Calculated properties

According to mTASK, N-niobium pentoxide (+3% biaxial strain parallel to (100)) has an electron effective mass m* of 0.73 m0. Experiment gives unstrained Nb2O5 (phase not stated) an electron mass of 3 m_e (density-of-states).
At the r2SCAN meta-GGA level, Sr2Al3GaSe8 [Pm, monoclinic] (using the Ba2Al3GaSe8 cell parameters) shows an electron effective mass m* of 0.61 m0.